| formula | symmetry | functional | remark | result | observed |
|---|---|---|---|---|---|
| Cu5S4 | R3m | r2SCAN+rVV10 | - | formation energy per atom -0.2 eV atom⁻¹ | - |
| LaSiTe3 | P2_1/c | HSE06 hybrid DFT | - | calculated band-gap energy 2.0 eV | - |
| CdHgOSe | Pca2_1 | r2SCAN+rVV10 | - | bulk elastic modulus 59 GPa | - |
| InTeS | P2_1/c | r2SCAN+rVV10 | - | bulk elastic modulus 37 GPa | - |
| CuGeAsTe(0001) surface | R3m | r2SCAN meta-GGA | - | E_surf 0.5 J/m^2 | - |
| NaCaSiO4H(10-1) surface | P2_1 | r2SCAN meta-GGA | - | electron affinity χ from a semilocal functional 0.51 eV; E_vac − E_VBM (semilocal DFT) 5.76 eV | - |
| HgCu2SiTeS3(001) surface | Cm | r2SCAN meta-GGA | - | E_surf 0.3 J/m^2 | - |
| ordered Tl3Te1.5S0.5 | C2/m | HSE06 hybrid DFT | - | calculated minimum direct energy gap 0.63 eV; calculated band gap in the presence of spin-orbit coupling 0.00 eV | - |
| ordered ZnSe0.75S0.25 | R3m | r2SCAN meta-GGA | - | cell volume per atom 22 Å³ per atom | - |
| Al2CaH8 | P2_1/c | r2SCAN meta-GGA | - | ε_STH − ε_VBM 2.81 eV; self-trapping energy for holes 0.638 eV | - |
| Al5Ba(10-10) surface | P6/mmm | DFT (PBEsol) | - | E_surf 0.9 J/m^2 | - |
| TaZr2Te6 | C2/m | r2SCAN meta-GGA | - | bulk elastic modulus 21 GPa | - |
| Co(C5H3ON4)(N3)·H2O | P2_1/c | r2SCAN+rVV10 | - | shear modulus of elasticity 12 GPa; modulus of elasticity 31 GPa | - |
| Sn2Fe(101) surface | I4/mcm | RPBE | - | E_ads of OH (RPBE) 0.13 eV; E_ads of OOH (RPBE) 3.41 eV; E_ads(OH) − E_ads(OOH) (RPBE) -3.282 eV | - |
| VZn7Cd24O32 | Cm | HSE06 hybrid DFT | - | calculated band-gap energy 0.0 eV | - |
| monazite-type CaSeO4 | - | r2SCAN meta-GGA | - | mass per unit volume 3.87 g/cm^3; energy above the convex hull of competing phases 8 meV/atom; E_coh 4.47 eV atom⁻¹ | CaSeO4 (tetragonal, I41/a): density = 3.93 g/cm³ |
| tellurobismuthite (Bi2Te3) | - | r2SCAN+D4 | - | calculated minimum direct energy gap 0.75 eV | smallest direct gap = 0.18 eV |
| Al6Sr4O13 | I-43m | HSE06 hybrid DFT | - | calculated band-gap energy 4.9 eV | - |
| hexagonal Cu5Gd(10-10) surface | - | RPBE | on the GdCu side of (10−10), O next to Gd, H to Cu | RPBE activation energy for H2O* dissociation 0.27 eV; E_TS for H2O dissociation in RPBE -0.36 eV | - |
| InSb3Se6 | P2_1/m | HSE06 hybrid DFT | - | calculated band-gap energy 0.6 eV | - |
| Zn11Ba(101) surface | I4_1/amd | r2SCAN meta-GGA | - | E_surf 1.0 J/m^2 | - |
| InZn3CuS5 | C222_1 | r2SCAN meta-GGA | no self-trapped carrier was found | self-trapping energy for holes 0.00 eV | - |
| K3HoP2O8 | P2_1/m | r2SCAN meta-GGA | - | cell volume per atom 14 Å³ per atom | - |
| GaCaBaF7 | P2_1/c | r2SCAN meta-GGA | - | shear modulus of elasticity 25 GPa; modulus of elasticity 65 GPa | - |
| BeHg2Te3 | Cc | r2SCAN meta-GGA | - | cell volume per atom 30 Å³ per atom | - |
| Nb3Te2 | I4/mmm | DFT-LDA | - | calculated band-gap energy 0.0 eV | - |
| antiperovskite Mg3AsN | - | r2SCAN meta-GGA | - | formation energy per atom -0.9 eV atom⁻¹ | - |
| Ga2AsSe(101) surface | P4/mmm | DFT (PBEsol) | - | E_surf 0.5 J/m^2 | - |
| NiLi2SiO4 | Pmn2_1 | r2SCAN+U | - | cell volume per atom 10 Å³ per atom | - |
| Nb36BeSr5O96 | Pm | Slack's formula on r2SCAN's elastic constants | - | κ_L (Slack, 300 K) 1.9 W/m-K | - |
| CrBa3O6 | Cmc2_1 | r2SCAN, for its lowest face | - | specific surface energy 0.25 J/m^2; surface ionization energy 3.84 eV | - |
| Pb2Rb2O3(310) surface | I2_13 | r2SCAN+rVV10 | - | E_surf 0.5 J/m^2 | - |